Computed values

amorphous mixed oxide of indium, gallium and zinc in the atomic proportions 2:3:1, Ga atom (with a share of the trapped electrons; neighbours O at 1.88, 1.90 and 1.95 Å; nearest metal In at 2.63 Å; 1.7 Å from the defect) at an O vacancy (charge 0; the missing O was bonded to 1 In, 2 Ga and 1 Zn; nearest metals In at 1.6 Å, Ga at 1.7 Å, Ga at 2.3 Å, Zn at 2.8 Å and Ga at 3.4 Å) by HSE06 on r²SCAN geometries (remark: such values missed their lab check; a learned potential made the glass) → quadrupole coupling C_Q of ⁷¹Ga -13.7 MHz, field-gradient asymmetry η 0.41
silicon interstitial close to the SiO2/Si3N4 interface, 2.4 Å into the amorphous Si3N4 layer from interface #1, charge-+2 geometry bonded to 2 N + 1 O + 1 Si, charge--2 geometry bonded to 2 N + 1 Si by HISS (remark: one site in one model; includes a wider rearrangement of the stack; the defect moves or rebonds away from this site; the same calculation in HSE06 missed its lab check) → effective correlation energy U (charge +1) 0.84 eV
GaAs [F-43m], Sb_As substitutional defect at a 30° Shockley partial with As core, Burgers vector 1/6⟨112⟩, line along ⟨110⟩, glide plane (111), core structure: glide set, with its core atoms paired along the line, one defect per 16.0 Å of line by r²SCAN → distance from Sb to its nearest atom (in the bulk, charge 0) 2.59 Å, Löwdin charge of Sb (in the bulk, charge 0) 0.22 e, relaxation volume (in the bulk, charge 0) 11.3 Å³
amorphous mixed oxide of indium, gallium and zinc in the atomic proportions 5:1:3, O atom (neighbours Ga at 1.81 Å (which has 3 O), Zn at 1.97 Å (4 O), In at 2.09 Å (6 O); 1.98 Å from the defect) at an O vacancy holding one H (charge -1; as H on metal; the missing O was bonded to 1 In, 1 Ga and 1 Zn; nearest metals Zn at 1.5 Å, In at 2.1 Å, Ga at 2.5 Å, Zn at 3.3 Å and Zn at 3.4 Å) by LAK on r²SCAN geometries (remark: such values missed their lab check; a learned potential made the glass; it may ionize in a larger cell; metals trap two of the electrons, and in HSE06 such forms are almost never as stable as charge +1) → quadrupole coupling C_Q of ¹⁷O 3.58 MHz, field-gradient asymmetry η 0.46